{"compound": "rhombohedral MgS2", "space_group": "R-3m", "method": "DFT-r2SCAN", "calculated band gap [eV]": 1.40}
{"compound": "orthorhombic Mn4GaZn", "space_group": "Cmmm", "method": "optB88-vdW", "calculated band gap [eV]": 0.00}
{"compound": "Li3InSc8Ni4", "space_group": "I4/mmm", "method": "vdW-DF3-opt2", "calculated band gap [eV]": 0.00}
{"compound": "rhombohedral LaClAt2", "space_group": "R3m", "system": "(0001)-plane biaxial strain: +3%, cell clamped out of plane", "method": "DFT (LDA)", "calculated band gap [eV]": 1.92}